amorphous SiO2 with 4.1 OH per nm², reaction O-H* + Ta(NMe2)5 → O-Ta(NMe2)4* + HNMe2 (Ta(NMe2)5 = pentakis(dimethylamido)tantalum) at a full inhibitor layer of bis(dimethylamino)dimethylsilane (bound by SiMe2(NMe2)2 + H* → SiC4H12N* + C2H7N; 2.1 per nm²), 1.45 nm² cell by r²SCAN+rVV10 (remark: an unconfirmed saddle; one patch of a glass that a learned potential made; the slab has a lower form) -> r‡(H–N) for the reacting atoms 1.06 Å, r‡(Ta–O) for the reacting atoms 2.98 Å, r‡(O–H) for the reacting atoms 1.58 Å, r‡(Ta–N) for the reacting atoms 2.22 Å
model of the native oxide film on cobalt, wurtzite CoO(0001) with bridging OH at a surface density of 5.7 nm⁻², reaction [C6H5N]H* + Hf(NMe2)4 → [C6H5N]Hf(NMe2)3* + HNMe2 (Hf(NMe2)4 = tetrakis(dimethylamido)hafnium) at a full inhibitor layer of aniline (bound by aniline + OH* → C6H6N* + H2O; 3.6 per nm²), 1.40 nm² surface unit cell by r²SCAN+rVV10 -> shorter active H-N distance in the transition state 1.03 Å, reacting H-N distance at the transition state (longer of two) 2.26 Å, shorter active Hf-N distance in the transition state 2.37 Å, reacting Hf-N distance at the transition state (longer of two) 2.88 Å
bare Ru(0001), reaction [C2H2N3]H* + HfCp(NMe2)3 → [C2H2N3]Hf(C5H5)(NMe2)2* + HNMe2 (HfCp(NMe2)3 = (cyclopentadienyl)tris(dimethylamido)hafnium) at a full inhibitor layer of 1,2,4-triazole (bound by triazole → C2H3N3*; 3.8 per nm²), 1.57 nm² cell by r²SCAN+rVV10 -> shorter active H-N distance in the transition state 1.19 Å, reacting H-N distance at the transition state (longer of two) 1.42 Å, shorter active Hf-N distance in the transition state 2.17 Å, reacting Hf-N distance at the transition state (longer of two) 2.42 Å
hydroxylated monoclinic ZrO2(-111), with 4.5 bridging OH per nm², reaction O-H* + Hf(NMe2)4 → O-Hf(NMe2)3* + HNMe2 (Hf(NMe2)4 = tetrakis(dimethylamido)hafnium) at a full inhibitor layer of butanethiol (bound by BuSH + OH* → C4H9S* + H2O; 3.0 per nm²), 1.33 nm² cell by r²SCAN+rVV10 -> r‡(H–N) for the reacting atoms 1.53 Å, r‡(Hf–O) for the reacting atoms 2.45 Å, r‡(O–H) for the reacting atoms 1.07 Å, r‡(Hf–N) for the reacting atoms 2.23 Å
amorphous TiO<sub>2</sub> with 4.1 OH/nm², reaction O-H* + Ti(NMe2)4 → O-Ti(NMe2)3* + HNMe2 (Ti(NMe2)4 = tetrakis(dimethylamido)titanium) at a full inhibitor layer of butanethiol (bound by BuSH + OH* → C4H9S* + H2O; 2.7 per nm²), less one molecule per cell,, 1.46 nm² surface unit cell by r²SCAN+rVV10 (remark: one patch of a glass that a learned potential made) -> r‡(H–N) for the reacting atoms 1.49 Å, r‡(Ti–O) for the reacting atoms 3.31 Å, r‡(O–H) for the reacting atoms 1.07 Å, r‡(Ti–N) for the reacting atoms 2.00 Å
TiN (100), bare, reaction RuCp2 → C10H9Ru* + H* (by C-H scission, with the H going to the surface's N; RuCp2 = bis(cyclopentadienyl)ruthenium) at a full inhibitor layer of butanal (bound by butanal → C4H7O* + ½ H2; 5.6 per nm²), 1.78 nm² surface unit cell by r²SCAN+rVV10 (remark: a spectator ligand has slipped on or left its metal; an unconfirmed saddle; the inhibitors move aside, over an unknown barrier) -> r‡(H–N) for the reacting atoms 1.18 Å, r‡(C–H) for the reacting atoms 1.53 Å, r‡(C–Ti) for the reacting atoms 2.39 Å
amorphous HfO2 with 6.7 OH per nm², reaction O-H* + HfCp(NMe2)3 → O-Hf(C5H5)(NMe2)2* + HNMe2 (HfCp(NMe2)3 = (cyclopentadienyl)tris(dimethylamido)hafnium) at a full inhibitor layer of butanethiol (bound by BuSH + OH* → C4H9S* + H2O; 3.3 per nm²), 1.19 nm² cell by r²SCAN+rVV10 (remark: one patch of a glass that a learned potential made) -> r‡(H–N) for the reacting atoms 1.22 Å, r‡(Hf–O) for the reacting atoms 4.02 Å, r‡(O–H) for the reacting atoms 1.28 Å, r‡(Hf–N) for the reacting atoms 2.20 Å
NH<sub>2</sub>/NH-terminated amorphous Si<sub>3</sub>N<sub>4</sub> (4.3 NH<sub>2</sub>/nm², 4.3 NH/nm²), reaction N-H* + Mo(NtBu)2(NMe2)2 → N-Mo(NtBu)2(NMe2)* + HNMe2 (Mo(NtBu)2(NMe2)2 = bis(tert-butylimido)bis(dimethylamido)molybdenum) at a full inhibitor layer of acetic acid (bound by AcOH + NH2* → C2H3O2* + NH3; 4.3 per nm²), 1.16 nm² surface unit cell by r²SCAN+rVV10 (remark: an unconfirmed saddle; one patch of a glass that a learned potential made; the slab has a lower form) -> shorter active H-N distance in the transition state 1.04 Å, reacting H-N distance at the transition state (longer of two) 1.86 Å, shorter active Mo-N distance in the transition state 2.24 Å, reacting Mo-N distance at the transition state (longer of two) 2.93 Å
Mo(110) (clean surface), reaction [C6H5N]H* + SiH2(NEt2)2 → [C6H5N]SiH2(NEt2)* + HNEt2 (SiH2(NEt2)2 = bis(diethylamino)silane) at a full inhibitor layer of aniline (bound by aniline → C6H6N* + ½ H2; 2.6 per nm²), 1.54 nm² surface unit cell by r²SCAN+rVV10 (remark: an unconfirmed saddle) -> shorter active H-N distance in the transition state 1.05 Å, reacting H-N distance at the transition state (longer of two) 1.94 Å, shorter active Si-N distance in the transition state 1.89 Å, reacting Si-N distance at the transition state (longer of two) 2.70 Å
amorphous Al<sub>2</sub>O<sub>3</sub> with 7.2 OH/nm², reaction O-H* + Mo(NMe2)4 → O-Mo(NMe2)3* + HNMe2 (Mo(NMe2)4 = tetrakis(dimethylamido)molybdenum) at a full inhibitor layer of acetylacetone (enol) (bound by Hacac + OH* → C5H7O2* + H2O; 3.6 per nm²), less one molecule per cell,, 1.11 nm² surface unit cell by r²SCAN+rVV10 (remark: one patch of a glass that a learned potential made; the slab has a lower form) -> r‡(H–N) for the reacting atoms 1.39 Å, r‡(Mo–O) for the reacting atoms 2.17 Å, r‡(O–H) for the reacting atoms 1.12 Å, r‡(Mo–N) for the reacting atoms 2.19 Å